Calculated properties

## adsorbate-free W (110) facet, C atom (bonded to H and 2 C, and to 2 W of the surface; one of 2 alike) of intact adsorbed pyrrole, surface coverage 0.88 nm⁻²
RPBE ΔSCF on r2SCAN+rVV10 geometries results
remark: its lab check passed, but had no case like this
binding energy Eb of the carbon 1s level with respect to the Fermi energy after calibration to one experimental line: 284.37 eV

## H-covered Si(001)-2×1 with rebonded SB steps, reaction BH3(g) + H* → BH2* + H2(g) (exchange with a surface group; the two bonds swap partners) at a surface Si atom that is rebonded to a step, 4.73 nm² cell
r2SCAN+rVV10 results
remark: not checked against measurements; a higher saddle may lie on the way; other bonds change too; the saddle covers only a later part of the step
reverse barrier from the adsorbed products: 0.65 eV

## amorphous InGaZnO4 (cooled at 270 K/ps), O atom (bonded to 3 In and 1 Zn at 2.07 to 2.24 Å), defect-free, quenched sample 6
LAK on r2SCAN geometries results
remark: such values missed their lab check; a learned potential made the glass
C_Q(¹⁷O): -3.03 MHz

## B2 ScAg
RPBE results
remark: not checked against measurements
specific Sharvin conductance, (001) plane: 0.635 ×10¹⁵ S/m²
specific Sharvin conductance, (110) plane: 0.703 ×10¹⁵ S/m²
specific Sharvin conductance, (111) plane: 0.732 ×10¹⁵ S/m²
average Sharvin conductance per unit area over all plane orientations: 0.698 ×10¹⁵ S/m²